Simulation summary

BaPt3In4 [P4/mmm] by DFT-r2SCAN => theoretical band gap including spin-orbit coupling 0.00 eV
VAlSr₂O₅ [Ima2, No. 46] by r2SCAN+U => electron density-of-states effective mass 2.5 m_e, effective density of states in the conduction band at 300 K 9.9e+19 per cm³, energy of the next same-spin conduction band above the lowest conduction band 1.30 eV, hole effective mass mp* 16 m_e, valence-band density-of-states effective mass 15 m_e, 300 K effective density of valence-band states NV 1.5e+21 per cm³
Na₄Si₂₃ [Pm3̄n, No. 223] by DFT-r2SCAN => Re εr at 633 nm wavelength 9.8, imaginary dielectric function ε2(633 nm) 1.9
BiGeSbO₆ [P312, No. 149] by DFT-r2SCAN => bulk modulus divided by modulus of rigidity 2.13, longitudinal elastic wave velocity (vl) 5.98 km/s, sound velocity vT (shear mode) 3.21 km/s, average speed of sound 3.59 km/s, ΘD 457 K, minimal lattice thermal conductivity (k_min) 1.3 W m-1 K-1
MgMn2Br6 [C2/m] by r2SCAN + SOC => magnetocrystalline anisotropy coefficient 0.051 MJ/m³, MAE 0.038 meV per magnetic atom
ScTiCo2 [Fm-3m] by DFT-r2SCAN => incompressibility 129 GPa
CeMnIrSi2 [I-4m2] by DFT-r2SCAN => density of electronic states at εF 0.67 per eV per atom
Cu₂AgO₄ [I4₁/a, No. 88] by DFT-r2SCAN => electron occupation of the 4d subshell per silver atom 9.3, Ag 4d-band center vs. EF (occupied states) -3.87 eV, electron occupation of the 3d subshell per copper atom 9.1, Cu 3d-band center vs. EF (occupied states) -3.79 eV, electron occupation of the 2p subshell per oxygen atom 4.9, O 2p-band center vs. EF (occupied states) -4.00 eV
Ca2Au9Sn [R-3m] by DFT-r2SCAN => Bader partial charge averaged over Ca sites 1.46 e, Bader partial charge averaged over Au sites -0.37 e, Bader partial charge averaged over Sn sites 0.44 e
InMn₄C₂As [P6̄m2, No. 187] by DFT-r2SCAN (remark: metallic, and in good metals electrons carry most of the heat) => bulk modulus divided by modulus of rigidity 1.61, longitudinal elastic wave velocity (vl) 5.87 km/s, sound velocity vT (shear mode) 3.42 km/s, average speed of sound 3.79 km/s, ΘD 492 K, minimal lattice thermal conductivity (k_min) 1.3 W m-1 K-1
AlNi₁₄Ti [P4/mmm, No. 123] by DFT-r2SCAN => Bader partial charge averaged over Ti sites 1.43 e, Bader partial charge averaged over Ni sites -0.25 e, Bader partial charge averaged over Al sites 2.07 e
Ni₉FeY₂ [Cmmm, No. 65] by DFT-r2SCAN => magnetisation μ0M 0.44 T, Fermi-level spin polarization -51 %